DFT results

Compound; Space group; Method; ΔEf [eV per atom]
Sc4BiTe3; Pmmm; r2SCAN; -1.18